Within DFT-PBE, the (10-10) surface of Cr2C (P-3m1) (4.9 Å film) (remark: doubtful) is found to have an electronic DOS in a window of about ±0.2 eV centered on the Fermi energy of 1.000 states/eV per atom.
Within DFT-PBE, the (110) surface of rock-salt TiN (Fm-3m) (5.9 Å film) is found to have an electronic DOS in a window of about ±0.2 eV centered on the Fermi energy of 0.518 states/eV per atom.
hexagonal Ag2O (11-20) (P-3m1) (7.7 Å film) was studied in DFT-PBEsol, where its electronic DOS in a window of about ±0.2 eV centered on the Fermi energy equals 0.853 states/eV per atom.
The (10-10) surface of PtSeTe (P-3m1) (10.2 Å film) was studied in DFT-PBEsol, where its electronic DOS in a window of about ±0.2 eV centered on the Fermi energy equals 0.297 states/eV per atom.
Hf2Ta3 (001) (C2/m) (8.7 Å film) was studied in DFT-PBE, where its electronic DOS in a window of about ±0.2 eV centered on the Fermi energy equals 1.190 states/eV per atom.
TaNbN2 (11-20) (P-6m2) (4.4 Å film) was studied in vdW-DF-cx, where its electronic DOS in a window of about ±0.2 eV centered on the Fermi energy equals 0.793 states/eV per atom.
Within WC, ZrTi2N3 (P-3m1) is found to have an electronic DOS in a window of about ±0.2 eV centered on the Fermi energy of 0.372 states/eV per atom.
Within DFT-PBEsol, B1 NbC (001) (17.8 Å film) is found to have an electronic DOS in a window of about ±0.2 eV centered on the Fermi energy of 0.380 states/eV per atom.
PbBi (110) (P4/mmm) (12.5 Å film) was studied in PW91 (remark: doubtful), where its electronic DOS in a window of about ±0.2 eV centered on the Fermi energy equals 0.605 states/eV per atom.
A (010)-oriented film of IrPt (about 8 Å thick, with Co for the outermost Ir) was studied in DFT-r2SCAN, where its electronic DOS in a window of about ±0.2 eV centered on the Fermi energy equals 1.026 states/eV per atom, its DOS spin polarization near EF equals 3.11 % and its largest on-site spin moment equals 2.191 μ_B.
AgCuO2 (010) (C2/m) (7.1 Å film) was studied in DFT (LDA), where its electronic DOS in a window of about ±0.2 eV centered on the Fermi energy equals 0.704 states/eV per atom.
Within DFT-PBEsol, CaGa2 (10-10) (P63/mmc) (15.3 Å film) is found to have an electronic DOS in a window of about ±0.2 eV centered on the Fermi energy of 0.478 states/eV per atom.